Calculated properties

Crystal  Space group  System  Theory  Result
HfNiGe  F-43m, #216  constrained to the HfNiSn lattice  r2SCAN meta-GGA  net moment 0.00 μB/atom
BN  F-43m  -2% uniaxial strain along [110]  r2SCAN meta-GGA  energy relative to the unstrained cell 7.360 meV/atom; uniaxial stress, positive in tension -19.78 GPa